[PBEsol] MnFe5PtCo (Amm2, orthorhombic): theoretical band gap = 0.00 eV